At the GGA-PBEsol level, rhombohedral zinc hafnium oxide ZnHfO3 (R3c, rhombohedral) shows an orientationally averaged effective hole mass (harmonic average) of 2.682 mₑ, a modulus of rigidity (Hill average) of 79.08 GPa, an E_Hill of 208.0 GPa, a C11 of 312.6 GPa and a C12 of 152.0 GPa.

According to HISS, triclinic C5H10N10S2 (P-1, triclinic) (remark: doubtful) has an orientationally averaged effective hole mass (harmonic average) of 8.018 mₑ.

At the r²SCAN level, Li4Sr4As3P (Pm) (at 1 GPa) (remark: doubtful: the cell isn't fully relaxed) shows an orientationally averaged effective hole mass (harmonic average) of 0.356 mₑ.

According to GLLB-SC, trigonal sodium lithium zinc telluride NaLiZnTe2 (P3m1, trigonal) ((0001)-plane biaxial strain: -1.5%) has an orientationally averaged effective hole mass (harmonic average) of 0.454 mₑ.

According to MS1, Na4MgSi2Se6 (C2) (remark: doubtful) has an orientationally averaged effective hole mass (harmonic average) of 1.433 mₑ.

According to rVV10, C14H6Br2O2 (P-1) (at 4 GPa) (remark: doubtful) has an orientationally averaged effective hole mass (harmonic average) of 3.556 mₑ.

At the GLLB-SC level, C2H6Hg (P21/c) (remark: doubtful) shows an orientationally averaged effective hole mass (harmonic average) of 2.890 mₑ.

At the GFN1-xTB (tight binding) level, monoclinic GeSi7 (Cm, monoclinic) ((010)-plane biaxial strain: +1.6%) shows an orientationally averaged effective hole mass (harmonic average) of 0.289 mₑ, an E_strained − E_unstrained of 5.727 meV per atom and an average in-plane stress (tensile positive) of 2.520 GPa.